First-principles data

aqueous conversion of [Ti(C3H2O4)2(OH)(H2O)]⁻ (octahedral, singlet, ligand bound by 4 carboxyl O) to [TiO(C3H2O4)(C3H3O4)]⁻ (square pyramidal, singlet, ligand bound by 4 carboxyl O, protonated at carboxyl O), balanced by liquid water; ligand, in any protonation state: malonate; LC-ωPBE-D3(BJ)/SMD//B3LYP-D4 with no outer waters (remark: not checked against measurements); standard Gibbs energy change at 25 °C 10.9 kJ/mol
aqueous conversion of [Zr(H3SiO4)2(OH)3(H2O)]⁻ (distorted octahedral, singlet, ligand bound by 2 O, protonated at O ×6) to [Zr(H2SiO4)(H3SiO4)(OH)2(H2O)2]⁻ (octahedral, singlet, ligand bound by 2 O, protonated at O ×5), balanced by liquid water; ligand, in any protonation state: silicate; ωB97M-V/SMD//B3LYP-D4 with no outer waters (remark: not checked against measurements); standard Gibbs energy change at 25 °C 22.3 kJ/mol